{"compound": "LiLaOS", "space_group": "P4/nmm", "method": "PET-MAD-S 1.6+D3(BJ) (machine-learned potential)", "atomic volume [Å^3/atom]": 17.2}
{"compound": "Hf2AlB6", "space_group": "P6/mmm, No. 191", "method": "PBEsol", "lowest optical-branch frequency at the BZ center (negative for an imaginary mode) [1/cm]": 186.2, "phonon resistivity ρph perpendicular to c at T = 300 K [μΩ·cm]": 7.696, "phonon contribution to the c-axis resistivity at 300 K [μΩ·cm]": 9.285, "dimensionless electron–phonon coupling λel-ph": 0.280, "electronic mean free path ℓ at 300 K [nm]": 18.74}
{"compound": "Ge3Ga3Sb3SeS2", "space_group": "P31m", "system": "-1% uniaxial strain along [11-20]", "method": "r²SCAN+D3(BJ)", "remark": "without LO-TO splitting", "highest-frequency Γ mode without LO–TO splitting [1/cm]": 304}
{"compound": "Cu2Sb", "space_group": "P4/nmm", "method": "r²SCAN", "c-axis resistivity–mean free path product [10⁻¹⁶ Ω m²]": 14.29}
{"compound": "ordered PbSi0.25Ge0.75", "space_group": "Pmm2, No. 25", "method": "HSE06", "heat of formation [eV per atom]": 0.27}
{"compound": "CoNiZn2", "space_group": "P4/mmm, No. 123", "method": "r²SCAN+rVV10", "heat of formation [eV per atom]": -0.13}
{"compound": "LiCdSeI", "space_group": "R3m, No. 160", "system": "lattice fixed to that of LiHgSeI", "method": "evGW0@r²SCAN", "calculated minimum direct band gap [eV]": 2.786}
{"compound": "InFeNAs", "space_group": "R3m, No. 160", "method": "TASK", "net spin moment [μB/atom]": 0.89}